Simulation summary

Co4SrLiP4 [P4/mmm, #123]; r²SCAN; formation energy per atom -0.72 eV per atom
PdNa2Cl5 [P-1, #2]; r²SCAN+rVV10; formation energy per atom -1.38 eV per atom
RbAlSi2O6 [C2221]; LDA; formation energy per atom -3.10 eV per atom
Sn2P2S6 [R-3]; optB86b-vdW; formation energy per atom -0.35 eV per atom
ZrGa3 [I4/mmm]; r²SCAN; formation energy per atom -0.51 eV per atom
SrIn4 [I4/m]; GGA-PBEsol; formation energy per atom -0.25 eV per atom
Co2NiBe2B [P-3m1]; r²SCAN; formation energy per atom -0.29 eV per atom
Ba4Pb3 [I-43d]; r²SCAN+rVV10; formation energy per atom -0.60 eV per atom
Ga2SrSi2 [I4/mmm, #139]; r²SCAN; formation energy per atom -0.26 eV per atom
CuKO [Pnma, #62]; HSE; formation energy per atom -0.99 eV per atom
ZrRhSb [F-43m]; r²SCAN+rVV10; formation energy per atom -1.13 eV per atom
Y4BCF4 [P-3m1, #164]; r²SCAN; formation energy per atom -2.56 eV per atom
Tl2Sr2N [Pmmn, #59]; rev-vdW-DF2; formation energy per atom -0.51 eV per atom
CuLi2P [Cmcm, #63]; r²SCAN+rVV10; formation energy per atom -0.58 eV per atom
scheelite-type lanthanum orthoarsenate; HSE; formation energy per atom -2.48 eV per atom; vs expt.: LaAsO4 (P21/c): formation enthalpy = -1556.9 kJ/mol (298 K)
LiNbO3-type zinc tin trioxide [R3c, #161]; r²SCAN+rVV10; formation energy per atom -1.82 eV per atom